1. (11-20)-oriented CuPt-ordered Al<sub>0.5</sub>Ga<sub>0.5</sub>As surface, 10.2 Å film: DFT-PBE mean nearest-neighbour (NN) spacing 2.472 Å, distance between the top and bottom atomic planes of the slab 8.621 Å, smallest interatomic separation 2.445 Å
2. (10-10)-oriented In<sub>3</sub>AlGa<sub>2</sub>P<sub>3</sub>As<sub>3</sub> surface (space group P31m), 12.3 Å film: PBE+D3(BJ) E<sub>vac</sub> − E<sub>VBM</sub> 4.85 eV
3. (100)-oriented monoclinic AlNbO<sub>4</sub> surface, 5.8 Å film: PET-OMAD-S (machine-learned potential) surface energy γ 0.68 J/m^2
4. Pt<sub>2</sub>Ga<sub>3</sub> (space group P-3m1), cadmium atom occupying a gallium lattice site (Cd<sub>Ga</sub>) (6-fold site), 5.56% Cd: DFT-PBEsol density of states N(E) averaged over approximately E<sub>F</sub> ± 0.4 eV 0.243 states/eV per atom
5. ordered Ta<sub>0.25</sub>Nb<sub>0.75</sub>C (space group Pm-3m), neutral missing tantalum atom (v<sub>Ta</sub>), 32-atom cell: DFT-PBE density of states N(E) averaged over approximately E<sub>F</sub> ± 0.4 eV 0.338 states/eV per atom
6. TaWN<sub>2</sub> (space group Pmm2): DFT (r2SCAN) density of states N(E) averaged over approximately E<sub>F</sub> ± 0.4 eV 0.375 states/eV per atom
7. FeMnSSe (space group R3m), (11-20) surface, 5.2 Å film: DFT (r2SCAN) magnetic moment per atom 1.58 μ_B/atom
8. In4AlGa3P4As4 (space group P1): HSE06@PBE computed energy band gap 1.32 eV
9. (010)-oriented PtGeO<sub>3</sub> surface (space group Cc), 11.7 Å film: DFT-PBEsol surface energy γ 1.37 J/m^2
10. PtCuAl3 (space group P3m1): DFT-PBEsol mean atomic volume 15.3 Å³ per atom
11. zinc-blende ZnSe (space group F-43m), neutral Se vacancy, 32-atom cell, Zn-rich: RPBE (remark: doubtful: it includes the strain energy of another functional's geometry) ΔE<sub>f</sub> 1.42 eV
12. HfVGe (space group I4/mmm): DFT (LDA) density of states N(E) averaged over approximately E<sub>F</sub> ± 0.2 eV 0.521 states/eV per atom